Computed values

* In2Ga2SbAs3 in C2: PBE0 (remark: doubtful: it includes the strain energy of another functional's geometry) mixing energy relative to InGaAs2 and InGaSb2 in the I-42d structure 16.62 meV per atom